Calculated properties

compound & system & method & remark & C_Q (e²qQ/h) of ¹⁷O [MHz] \\
\hline
amorphous InGaZnO$_4$ (a-InGaZnO$_4$) & O atom (bonded to 1 In, 1 Ga and 1 Zn; 2.81 Å from the defect) at an O vacancy (charge +2; the missing O was bonded to 1 Ga and 2 Zn; nearest metals Zn at 2.2 Å, Ga at 2.5 Å, Zn at 2.8 Å, Ga at 3.1 Å and Ga at 3.5 Å) & LAK on r2SCAN geometries & such values missed their lab check; a learned potential made the glass & 2.48 \\